Within r2SCAN meta-GGA, a (211)-oriented surface of cubic perovskite potassium niobium oxide is found to have an ionization energy of 6.43 eV. Within r2SCAN meta-GGA, a (201̄)-oriented surface of CoNi₃Te₈ in C2/m (non-spin-polarized) is found to have a work function of 4.68 eV.